DFT results

- cubic indium oxide, substitutional manganese on the indium site, charge 0, spin 2, on the In site with 6 O at a mean 2.19 Å, about C2 symmetry, nucleus: In with 6 O at 2.13 to 2.25 Å, 3.31 Å from the atom with the most spin, mean of 2 alike: HSE06 (remark: the isotropic part lacks core polarization) principal ¹¹⁵In hyperfine value (smallest in size) 21.6 MHz, principal ¹¹⁵In hyperfine value (middle in size) 21.7 MHz, principal ¹¹⁵In hyperfine value (largest in size) 24.7 MHz
- InGaZnO₄ (IGZO) (space group No. 10), indium vacancy, Ga and Zn ordered in rows, charge -1, spin 1, on the In site with 6 O at a mean 2.19 Å, about C2h symmetry, nucleus: In with 6 O at 2.15 to 2.21 Å, 3.82 Å from the atom with the most spin, mean of 2 alike: HSE06 (remark: this charge is never the stable one; the isotropic part lacks core polarization) principal ¹¹⁵In hyperfine value (smallest in size) -0.76 MHz, principal ¹¹⁵In hyperfine value (middle in size) -1.34 MHz, principal ¹¹⁵In hyperfine value (largest in size) -1.40 MHz